DFT results

At the r²SCAN level, MgCd3O4 [#47] (+3% biaxial strain in the (001) plane) (remark: doubtful: two programs disagree under PBEsol) shows an energy relative to the unstrained cell of 15.59 meV/atom.
At the PET-OMat-S (machine-learned potential) level, Tl2VSCl5 [I4mm] (+2% biaxial strain in the (001) plane) shows an energy relative to the unstrained cell of 1.080 meV/atom and a mean in-plane stress, positive in tension of 0.303 GPa.
At the GGA-PBEsol level, Cd3CaO4 [#65] (-0.5% biaxial strain in the (001) plane) shows an energy relative to the unstrained cell of 0.513 meV/atom and a mean in-plane stress, positive in tension of -1.078 GPa.
At the rVV10 level, C7H5P [#7] (+0.5% uniaxial strain along [010]) shows an energy relative to the unstrained cell of 0.009 meV/atom and a uniaxial stress, positive in tension of 0.033 GPa.
According to MACE-MPA-0 (machine-learned potential), Sc6RuTe2 [#189] (-1.5% uniaxial strain along [1-100]) has an energy relative to the unstrained cell of 0.896 meV/atom and a uniaxial stress, positive in tension of -0.869 GPa.
According to r²SCAN, V3Ru2 [#123] (+1% biaxial strain in the (110) plane) (remark: doubtful) has an energy relative to the unstrained cell of 3.299 meV/atom.
At the MACE-MPA-0 (machine-learned potential) level, Cu2ZnSi2 [#12] (+2% biaxial strain in the (001) plane) shows an energy relative to the unstrained cell of 4.572 meV/atom and a mean in-plane stress, positive in tension of 2.388 GPa.
According to r²SCAN, Sc4C3 [#220] (-1.6% biaxial strain in the (110) plane) has an energy relative to the unstrained cell of 5.389 meV/atom and a mean in-plane stress, positive in tension of -3.999 GPa.
According to PET-OMat-S (machine-learned potential), Sr4CuAg3Zn2 [#8] (+2% biaxial strain in the (001) plane) has an energy relative to the unstrained cell of 3.318 meV/atom and a mean in-plane stress, positive in tension of 0.956 GPa.
At the PET-OMat-S (machine-learned potential) level, V2TiZr2N5 [#160] (-0.75% uniaxial strain along [0001]) shows an energy relative to the unstrained cell of 0.568 meV/atom and a uniaxial stress, positive in tension of -2.292 GPa.
At the MACE-MPA-0 (machine-learned potential) level, CuCrO2 (cuprous chromite) [#194] (-1.5% biaxial strain in the (0001) plane) shows an energy relative to the unstrained cell of 4.021 meV/atom and a mean in-plane stress, positive in tension of -3.870 GPa.
At the PET-OMat-S (machine-learned potential) level, alpha-AgSbS2 [C2/c] (-2.4% biaxial strain in the (100) plane) shows an energy relative to the unstrained cell of 2.829 meV/atom and a mean in-plane stress, positive in tension of -0.780 GPa.
According to EAM (force field), CoNi5Cu4 [P4/mmm] (-2.4% uniaxial strain along [100]) has an energy relative to the unstrained cell of 4.685 meV/atom and a uniaxial stress, positive in tension of -5.763 GPa.
At the PET-OMAD-S (machine-learned potential) level, TiNbGe2Si2 [#5] (-2.4% uniaxial strain along [010], other dimensions held) shows an energy relative to the unstrained cell of 7.319 meV/atom and a uniaxial stress, positive in tension of -6.748 GPa.
At the PET-OMat-S+D3(BJ) (machine-learned potential) level, RbKBrI [P4/mmm] (+1.6% biaxial strain in the (110) plane, other dimensions held) shows an energy relative to the unstrained cell of 2.305 meV/atom and a mean in-plane stress, positive in tension of 0.513 GPa.
According to rev-vdW-DF2, As2SSe2 [#166] (+2.4% uniaxial strain along [11-20]) has an energy relative to the unstrained cell of 3.730 meV/atom and a uniaxial stress, positive in tension of 2.249 GPa.
According to PET-OMAD-S (machine-learned potential), GeSi2O6 [#21] (-0.8% biaxial strain in the (001) plane) has an energy relative to the unstrained cell of 0.638 meV/atom and a mean in-plane stress, positive in tension of -0.860 GPa.
According to PET-OMAD-S (machine-learned potential), NaSbS2 [C2/m] (+1.5% biaxial strain in the (001) plane) has an energy relative to the unstrained cell of 2.720 meV/atom and a mean in-plane stress, positive in tension of 1.290 GPa.
At the PET-MAD-S 1.6 (machine-learned potential) level, Cr5B3 [#140] (+2.25% shear strain between [001] and [100]) shows an energy relative to the unstrained cell of 2.844 meV/atom and a shear stress of 4.511 GPa.
At the MACE-MPA-0 (machine-learned potential) level, V8Au [#139] (+2% uniaxial strain along [001], other dimensions held) shows an energy relative to the unstrained cell of 4.223 meV/atom and a uniaxial stress, positive in tension of 4.816 GPa.
According to PET-MAD-S 1.6 (machine-learned potential), Hf6NO [#147] (+2% biaxial strain in the (0001) plane, other dimensions held) has an energy relative to the unstrained cell of 13.98 meV/atom and a mean in-plane stress, positive in tension of 6.279 GPa.
At the PET-OMat-S (machine-learned potential) level, Nb8Ti [#139] (-1.2% biaxial strain in the (100) plane) shows an energy relative to the unstrained cell of 2.900 meV/atom and a mean in-plane stress, positive in tension of -2.153 GPa.
At the rev-vdW-DF2 level, W2TiS5Te [#8] (-0.5% biaxial strain in the (001) plane) shows an energy relative to the unstrained cell of 0.348 meV/atom and a mean in-plane stress, positive in tension of -0.575 GPa.
At the GFN1-xTB (tight binding) level, SiGe [#187] (-0.75% biaxial strain in the (10-10) plane) shows an energy relative to the unstrained cell of 1.241 meV/atom and a mean in-plane stress, positive in tension of -1.125 GPa.